Simulation summary

r2SCAN predicts that Au3GaSr (space group P6_3/mmc) has a spectral position of the reflectivity minimum of 620 nm and a minimum reflectance of the dip of 56 %.

r2SCAN predicts that La2Ni4BiSb3 (space group P-4m2) has a spectral position of the reflectivity minimum of 410 nm and a minimum reflectance of the dip of 40 %.

r2SCAN predicts that Rh2NbSi (space group P4/mmm) has a spectral position of the reflectivity minimum of 480 nm and a minimum reflectance of the dip of 48 %.

r2SCAN+rVV10 gives LaSbY (space group P4/nmm) a spectral position of the reflectivity minimum of 450 nm and a minimum reflectance of the dip of 35 %.

r2SCAN gives AlLaPt2Sc (space group I-4m2) a spectral position of the reflectivity minimum of 440 nm and a minimum reflectance of the dip of 33 %.

r2SCAN predicts that Co2SbSc (space group Fm-3m) has a spectral position of the reflectivity minimum of 410 nm and a minimum reflectance of the dip of 46 %.

r2SCAN predicts that MgRh5Ti4 (space group P4/mmm) has a spectral position of the reflectivity minimum of 580 nm and a minimum reflectance of the dip of 43 %.

r2SCAN+rVV10 gives SbSe3Y4 (space group Cmmm) a spectral position of the reflectivity minimum of 540 nm and a minimum reflectance of the dip of 19 %.

r2SCAN gives Ga2Pd5Sn (space group I4/mcm) a spectral position of the reflectivity minimum of 740 nm and a minimum reflectance of the dip of 48 %.

r2SCAN predicts that Ca7N2Sn3 (space group Cmmm) has a spectral position of the reflectivity minimum of 690 nm and a minimum reflectance of the dip of 34 %.

r2SCAN+rVV10 gives AgTe5Y6 (space group C2/m) a spectral position of the reflectivity minimum of 460 nm and a minimum reflectance of the dip of 21 %.

r2SCAN predicts that MnTi3 (space group Immm) has a spectral position of the reflectivity minimum of 740 nm and a minimum reflectance of the dip of 53 %.

r2SCAN gives B4Ca2Ir5 (space group Fmmm) a spectral position of the reflectivity minimum of 630 nm and a minimum reflectance of the dip of 45 %.

r2SCAN+rVV10 gives Bi4Pd3RhSr2 (space group P-4m2) a spectral position of the reflectivity minimum of 530 nm and a minimum reflectance of the dip of 34 %.

r2SCAN gives CaPt2Y (space group Amm2) a spectral position of the reflectivity minimum of 460 nm and a minimum reflectance of the dip of 47 %.

r2SCAN predicts that RhScY (space group P-62m) has a spectral position of the reflectivity minimum of 620 nm and a minimum reflectance of the dip of 41 %.